Simulation summary

HfNbSi2O8 (space group No. 119), In substituting for Si (In_Si) (site 1 of 2), 1 of 6 replaced | GGA-PBE | DOS within ~0.4 eV of EF: 0.206 states/eV per atom
SrCd2Sb2, (11-20) film, about 9 Å thick, with P for the outermost Sb | r²SCAN | E_vac − E_VBM: 3.77 eV